Calculated properties

Compound, Space group, Method, Electronic DOS in a window of about ±0.2 eV centered on the Fermi energy [states/eV per atom], ⟨v_F⟩ [10⁵ m/s]
Li3Ag, Fm-3m, BLYP, 0.373, 7.589